Calculated properties

Q: What does r2SCAN+rVV10 with HSE06 band edges give for a tetragonal Na2HgO2(001)/tetragonal MgF2(100) junction?
A: The valence band offset ΔE_v (positive if lower in the substrate) is 6.81 eV and the conduction band offset ΔE_c (positive if lower in the substrate) is -0.0279 eV.

Task: estimate the r2SCAN+rVV10 with HSE06 band edges result for Fd-3m Si(100) on Fm-3m BaO(100).
Answer: valence band offset ΔE_v (positive if lower in the substrate) 2.41 eV and conduction band offset ΔE_c (positive if lower in the substrate) 0.294 eV

Task: estimate the r2SCAN+rVV10 with HSE06 band edges result for R-3m Sb2Te3(0001) on P21/m HfSe3(001).
Answer: valence band offset ΔE_v (positive if lower in the substrate) 0.609 eV and conduction band offset ΔE_c (positive if lower in the substrate) -0.00646 eV

Task: estimate the r2SCAN+rVV10 with HSE06 band edges result for a rhombohedral KDyS2(10-11)/hexagonal MoTe2(0001) junction, fit 2 (remark: 4f levels left out).
Answer: valence band offset ΔE_v (positive if lower in the substrate) -0.747 eV and conduction band offset ΔE_c (positive if lower in the substrate) 1.21 eV

Q: What does r2SCAN+rVV10 with HSE06 band edges give for P21/m TiS3(001) on P-4m2 AlInAs2(100) [zincblende (110)]?
A: The valence band offset ΔE_v (positive if lower in the substrate) is -0.473 eV and the conduction band offset ΔE_c (positive if lower in the substrate) is -0.784 eV.

Q: What does r2SCAN+rVV10 with HSE06 band edges give for a trigonal Se(10-10)/palmierite-type Ba3P2O8(0001) junction?
A: The valence band offset ΔE_v (positive if lower in the substrate) is 0.851 eV and the conduction band offset ΔE_c (positive if lower in the substrate) is -4.63 eV.

Q: What does r2SCAN+rVV10 with HSE06 band edges give for P-3m1 BaMg2As2(0001) on Fd-3m Si(100), fit 4?
A: The valence band offset ΔE_v (positive if lower in the substrate) is -0.427 eV and the conduction band offset ΔE_c (positive if lower in the substrate) is 0.0304 eV.

Task: estimate the r2SCAN+rVV10 with HSE06 band edges result for a cubic PbSe(100)/kesterite-type Cu2ZnGeTe4(001) junction.
Answer: valence band offset ΔE_v (positive if lower in the substrate) 0.0536 eV and conduction band offset ΔE_c (positive if lower in the substrate) -0.0250 eV